DFT results

bare Ru(0001), surface Ru atom (bonded to 9 Ru, and to Si and I of the adsorbate; 0.1 Å above the adsorbate-free surface's top heavy atom) beside reacted SiH2I2 (split into Si (on Ru), 2 × H (on Ru) and 2 × I (on Ru)), coverage 0.99 per nm² / r2SCAN on r2SCAN+rVV10 geometries (remark: other products may be lower) / Bader atomic charge q(Ru) in the electronic ground state: -0.13 e / Bader charge on Ru in the core-hole state, including the charge of the hole: -0.38 e